Computed values

formula; system; method; remark; ²⁹Si isotropic hyperfine coupling constant [MHz]; axial component b of the ²⁹Si hyperfine tensor (A∥ = a + 2b) [MHz]
Si; Te–Sb complex (Te_Si–Sb_Si), charge 0, spin 1/2, about C3v symmetry, nucleus: Si with 4 Si at 2.35 to 2.36 Å, 5.72 Å from the atom with the most spin, mean of 6 alike; PBEsol on HSE06 geometries; "the cell is far too small for this state; the isotropic part lacks core polarization"; -21.3; -0.25
3C-SiC; B–B complex (B_Si–B_C), 3C polytype, charge +1, spin 1/2, about Cs symmetry, nucleus: Si with 3 C at 1.85 to 1.88 Å and 1 B at 1.99 Å, 1.99 Å from the atom with the most spin, mean of 2 alike; r2SCAN on HSE06 geometries; "probably depends on the cell's size; the isotropic part lacks core polarization"; 4.04; -9.27